Task: estimate the LDA result for wurtzite AlN with Zn on 8.33% of the cation sites and Zr on 8.33% of the cation sites ((0001) film at +1% biaxial strain, one quasi-random Al40Zn4Zr4N48 cell, uniform polarization reversal through the layered hexagonal structure) (remark: not checked against measurements).
Answer: switching barrier 261.8 meV per formula unit, energy of the reversed state relative to the start, with the dopants left in place -1.1 meV per formula unit and spontaneous polarization (half the charge switched along c) 120.3 μC/cm²

Q: What does LDA give for Zn-Ge co-doped wurtzite AlN with 8.33% Zn and 8.33% Ge on the cation sites (stress-free, one quasi-random Al40Zn4Ge4N48 cell, uniform polarization reversal through the layered hexagonal structure) (remark: not checked against measurements)?
A: The switching barrier is 236.4 meV per formula unit, the energy of the reversed state relative to the start, with the dopants left in place is 1.8 meV per formula unit and the spontaneous polarization (half the charge switched along c) is 136.8 μC/cm².

Task: estimate the HSE06 on r2SCAN+rVV10 geometries result for polar orthorhombic (Pca21) HfO2 with Se on 1.56% of the anion sites (stress-free, Hf32O63Se cell, uniform polarization reversal through the tetragonal structure) (remark: not checked against measurements; the tetragonal structure is no minimum here, so the path may pass by others).
Answer: switching barrier 95.6 meV per formula unit

Q: What does GGA-PBEsol give for Y-doped polar orthorhombic HfO2 (Pca2₁) with Y on 6.25% of cation sites and charge-compensating vacancies on 1.56% of O sites ((001) film at 0% biaxial strain, one quasi-random Hf30Y2O63 cell, uniform polarization reversal with oxygen crossing the cation planes, through Pbcm) (remark: not checked against measurements)?
A: The switching barrier is 166.9 meV per formula unit, the energy of the reversed state relative to the start, with the dopants left in place is 2.9 meV per formula unit and the spontaneous polarization (half the charge switched along c) is 67.2 μC/cm².

Q: What does HSE06 on r2SCAN+rVV10 geometries give for polar orthorhombic (Pca21) Hf0.5Zr0.5O2 with Ge on 3.12% of the cation sites and Ti on 3.12% of the cation sites (stress-free, one quasi-random Hf15Zr15GeTiO64 cell, uniform polarization reversal with the polar and spacer layers swapping roles) (remark: not checked against measurements; may be too low, as this method's own top may lie elsewhere; another path to the same state is lower)?
A: The switching barrier is 18.6 meV per formula unit.

Q: What does HSE06 on r2SCAN+rVV10 geometries give for wurtzite GaN with Mg on 25% of the cation sites and W on 8.33% of the cation sites (stress-free, one quasi-random Ga32Mg12W4N48 cell, lowest unconstrained path found for polarization reversal in 48 formula units) (remark: not checked against measurements)?
A: The switching barrier is 103.8 meV per formula unit.

Q: What does GGA-PBEsol give for Zn-W co-doped wurtzite GaN with 25% Zn and 8.33% W on the cation sites (stress-free, one quasi-random Ga32Zn12W4N48 cell, lowest unconstrained path found for polarization reversal in 48 formula units) (remark: not checked against measurements)?
A: The switching barrier is 98.1 meV per formula unit.

Task: estimate the LDA result for polar Pca2₁ Hf0.5Zr0.5O2 with cation-site fractions of 6.25% Al and 6.25% Ta ((001) film at -2% biaxial strain, one quasi-random Hf14Zr14Al2Ta2O64 cell, lowest unconstrained path found for polarization reversal in 32 formula units) (remark: not checked against measurements; the path passes a structure below both polar states).
Answer: switching barrier 35.6 meV per formula unit

Q: What does r²SCAN give for polar Pca2₁ HfO2 with cation-site fractions of 6.25% Sr and 12.5% Ta (stress-free, one quasi-random Hf26Ta4Sr2O64 cell, lowest unconstrained path found for polarization reversal in 32 formula units) (remark: not checked against measurements; the saddle is unconfirmed)?
A: The switching barrier is 16.8 meV per formula unit.

Q: What does r2SCAN+rVV10 give for polar orthorhombic (Pca21) Hf0.5Zr0.5O2 with Ba on 3.12% of the cation sites and compensating vacancies on 1.56% of the O sites ((001) film at +1% biaxial strain, one quasi-random Zr16Hf15BaO63 cell, lowest unconstrained path found for polarization reversal in 32 formula units) (remark: not checked against measurements; the path passes a structure below both polar states)?
A: The switching barrier is 29.8 meV per formula unit.

Task: estimate the LDA result for Hf0.5Zr0.5O2 in the polar orthorhombic Pca2_1 structure with La replacing 6.25% and Ce replacing 3.12% of the cations, charge-balanced by vacancies on 1.56% of the O sites (stress-free, one quasi-random Zr15Hf14La2CeO63 cell, lowest unconstrained path found for polarization reversal in 32 formula units) (remark: not checked against measurements).
Answer: switching barrier 29.6 meV per formula unit

Task: estimate the GGA-PBEsol result for Ga-Lu co-doped wurtzite AlN with 12.5% Ga and 12.5% Lu on the cation sites (stress-free, one quasi-random Al36Ga6Lu6N48 cell, uniform polarization reversal through the layered hexagonal structure) (remark: not checked against measurements).
Answer: switching barrier 193.3 meV per formula unit, energy of the reversed state relative to the start, with the dopants left in place -1.2 meV per formula unit and spontaneous polarization (half the charge switched along c) 125.7 μC/cm²

Task: estimate the HSE06 on r2SCAN+rVV10 geometries result for polar orthorhombic (Pca21) ZrO2 with Lu on 6.25% of the cation sites and compensating vacancies on 1.56% of the O sites ((111) film at -2% biaxial strain, one quasi-random Zr30Lu2O63 cell, uniform polarization reversal through the tetragonal structure) (remark: not checked against measurements; probably an upper bound).
Answer: switching barrier 23.3 meV per formula unit

Q: What does r²SCAN give for Sr-Ge co-doped wurtzite AlN with 8.33% Sr and 8.33% Ge on the cation sites (stress-free, one quasi-random Al40Sr4Ge4N48 cell, uniform polarization reversal through the layered hexagonal structure) (remark: not checked against measurements)?
A: The switching barrier is 332.6 meV per formula unit, the energy of the reversed state relative to the start, with the dopants left in place is 5.3 meV per formula unit and the spontaneous polarization (half the charge switched along c) is 130.0 μC/cm².

Q: What does GGA-PBEsol give for Ga-doped polar orthorhombic ZrO2 (Pca2₁) with Ga on 6.25% of cation sites and charge-compensating vacancies on 1.56% of O sites ((001) film at -2% biaxial strain, one quasi-random Zr30Ga2O63 cell, uniform polarization reversal through the tetragonal structure) (remark: not checked against measurements)?
A: The switching barrier is 43.4 meV per formula unit, the energy of the reversed state relative to the start, with the dopants left in place is 37.9 meV per formula unit and the spontaneous polarization (half the charge switched along c) is 51.9 μC/cm².

Q: What does r²SCAN give for wurtzite Al0.75Sc0.25N with Si on 4.17% of the cation sites and C on 4.17% of the anion sites (stress-free, one quasi-random Al34Sc12Si2C2N46 cell, lowest unconstrained path found for polarization reversal in 48 formula units) (remark: not checked against measurements)?
A: The switching barrier is 83.8 meV per formula unit.

Q: What does r2SCAN+rVV10 give for Mg-Ta co-doped wurtzite GaN with 4.17% Mg and 2.08% Ta on the cation sites (stress-free, one quasi-random Ga45Mg2TaN48 cell, lowest unconstrained path found for polarization reversal in 48 formula units) (remark: not checked against measurements)?
A: The switching barrier is 114.6 meV per formula unit.

Q: What does GGA-PBEsol give for Mg-W co-doped wurtzite GaN with 6.25% Mg and 2.08% W on the cation sites (stress-free, one quasi-random Ga44Mg3WN48 cell, lowest unconstrained path found for polarization reversal in 48 formula units) (remark: not checked against measurements)?
A: The switching barrier is 100.4 meV per formula unit.

Task: estimate the LDA result for In-Y co-doped wurtzite AlN with 4.17% In and 4.17% Y on the cation sites (stress-free, one quasi-random Al44In2Y2N48 cell, lowest unconstrained path found for polarization reversal in 48 formula units) (remark: not checked against measurements).
Answer: switching barrier 83.0 meV per formula unit

Q: What does HSE06 on r2SCAN+rVV10 geometries give for polar orthorhombic (Pca21) ZrO2 with Sn on 6.25% of the cation sites ((111) film at +2% biaxial strain, one quasi-random Zr30Sn2O64 cell, uniform polarization reversal through the tetragonal structure) (remark: not checked against measurements)?
A: The switching barrier is 33.4 meV per formula unit.

Q: What does GGA-PBEsol give for polar orthorhombic (Pca21) Hf0.5Zr0.5O2 with Sr on 6.25% of the cation sites and W on 6.25% of the cation sites (stress-free, one quasi-random Hf14Zr14Sr2W2O64 cell, uniform polarization reversal through the tetragonal structure) (remark: not checked against measurements)?
A: The switching barrier is 24.8 meV per formula unit, the energy of the reversed state relative to the start, with the dopants left in place is -11.9 meV per formula unit and the spontaneous polarization (half the charge switched along c) is 51.5 μC/cm².

Task: estimate the r²SCAN result for Na-B co-doped wurtzite ZnO with 16.7% Na and 16.7% B on the cation sites (stress-free, one quasi-random Zn32Na8B8O48 cell, lowest unconstrained path found for polarization reversal in 48 formula units) (remark: not checked against measurements).
Answer: switching barrier 58.6 meV per formula unit

Q: What does HSE06 on r2SCAN+rVV10 geometries give for Sr-Zr co-doped wurtzite GaN with 4.17% Sr and 4.17% Zr on the cation sites (stress-free, one quasi-random Ga44Sr2Zr2N48 cell, lowest unconstrained path found for polarization reversal in 48 formula units) (remark: not checked against measurements)?
A: The switching barrier is 95.5 meV per formula unit.

Q: What does HSE06 on r2SCAN+rVV10 geometries give for Zn-Ti co-doped wurtzite AlN with 8.33% Zn and 8.33% Ti on the cation sites ((0001) film at +1% biaxial strain, one quasi-random Al40Zn4Ti4N48 cell, lowest unconstrained path found for polarization reversal in 48 formula units) (remark: not checked against measurements)?
A: The switching barrier is 74.1 meV per formula unit.